| Compound | System | Functional | Remark | Isotropic ³¹P hyperfine coupling a [MHz] | Axial ³¹P hyperfine coupling b (A∥ = a + 2b) [MHz] |
|---|---|---|---|---|---|
| zinc blende GaP | Cd-Zn pair (Cd_{Ga}–Zn_{Ga}), charge -1, spin 1/2, about Cs symmetry, nucleus: P with 4 Ga at 2.35 to 2.37 Å, 3.73 Å from the atom with the most spin, mean of 2 alike | hybrid DFT (HSE06) | the isotropic part lacks core polarization | 12.6 | 11.8 |